MgAuIn, film, in (110) orientation,, ca. 9 Å thick, outermost gold exchanged for copper by HSE06 => computed band gap 0.00 eV
Pd7Cu4Ga(10-10) surface in P-3m1, 11.0 Å thick film by HSE06 => computed band gap 0.00 eV
Co2Pt3NiAu2 in P-1 by HSE06 => computed band gap 0.00 eV
Hf3ZrGaSi in C2 by PBEsol => computed band gap 0.00 eV
KCrS2 in P-3m1 by r2SCAN+SOC => computed band gap 1.75 eV
LaY4Au5, film, in (110) orientation,, ca. 10 Å thick, outermost gold exchanged for nickel by HSEsol => computed band gap 0.00 eV
Ba5Bi2O2 in C2/m, (010) surface, 8.3 Å film by PBEsol => computed band gap 0.00 eV
BaHfSe3 in Cmcm by HISS+SOC => computed band gap 1.27 eV
BaPdO3(10-10) surface in P6_3mc, 9.8 Å thick film by HISS => computed band gap 4.13 eV
La6C2N(010) surface in C2/m, 3.6 Å thick film by HSE06 => computed band gap 0.00 eV
HfTa5Mo4(101) surface in P4/mmm, 9.5 Å thick film by HSE06 => computed band gap 0.00 eV
Sr2CaGa2Ge2(010) surface in Immm, 6.9 Å thick film by PBEsol => computed band gap 0.00 eV